Simulation summary

Crystal, Symmetry, Method, ΔEf [eV atom⁻¹]
Ti2Pt2SiGe, P-4m2, r2SCAN meta-GGA, -1.02